Simulation summary

- wurtzite-stannite copper cadmium germanium sulfide: r2SCAN ideal switching field upper bound 44.7 MV/cm
- intermetallic CsGa7 (R-3m), negative charge carriers (e⁻): HSE06+SOC highest power factor over relaxation time (300 K) 17 ×10¹⁰ W/(m K² s), highest power factor over relaxation time (600 K) 29 ×10¹⁰ W/(m K² s), highest power factor over relaxation time (900 K) 35 ×10¹⁰ W/(m K² s)